Zr<sub>14</sub>N<sub>15</sub> [P-3m1] by r²SCAN → ΔH<sub>f</sub> -1.87 eV/atom